DFT results

MACE-MPA-0 (machine-learned potential) predicts that ordered Ge0.125Si0.875 (No. 8) (+0.8% (010) biaxial strain) has an energy relative to the unstrained cell of 1.452 meV/atom and a mean in-plane stress, positive in tension of 1.387 GPa.

DFT (r2SCAN) predicts that Hg2Mg3SSe4 (R3m) (+2.4% uniaxial strain along [0001]) has an energy relative to the unstrained cell of 3.012 meV/atom and a uniaxial stress, positive in tension of 1.546 GPa.

PET-OMat-S (machine-learned potential) predicts that A15 Zr3Au (Pm-3n) (-2% biaxial strain in the (110) plane) has an energy relative to the unstrained cell of 10.30 meV/atom and a mean in-plane stress, positive in tension of -3.997 GPa.

MACE-MPA-0 (machine-learned potential) gives Zr4InBi (No. 65) (+2% (100) biaxial strain) an energy relative to the unstrained cell of 9.870 meV/atom and a mean in-plane stress, positive in tension of 3.295 GPa.

DFT (PBEsol) gives ordered Cd0.2Mg0.2Zn0.6O (No. 1) (uniaxially strained by +2.4% along [010]) an energy relative to the unstrained cell of 2.177 meV/atom and a uniaxial stress, positive in tension of 2.437 GPa.

MEAM (force field) gives W6Ni7 (No. 166) (+0.5% (0001) biaxial strain) an energy relative to the unstrained cell of 159.0 meV/atom and a mean in-plane stress, positive in tension of -7.949 GPa.

PET-MAD-S 1.6 (machine-learned potential) predicts that Pb5Ge4Si7 (No. 6) (+1.8% shear deformation between [010] and [001]) has an energy relative to the unstrained cell of 0.327 meV/atom and a shear stress of 0.217 GPa.

EAM (force field) gives CoNi5 (No. 189) (+2% (0001) biaxial strain) an energy relative to the unstrained cell of 9.783 meV/atom and a mean in-plane stress, positive in tension of 6.721 GPa.